Crystal, Space group, Case, Method, N(E) within ~0.4 eV of E_F [states/eV per atom]
ZrRh6Ge4, P-6m2, "Sn_Ge (6-fold site), doped with 8.33% tin", DFT-PBEsol, 0.480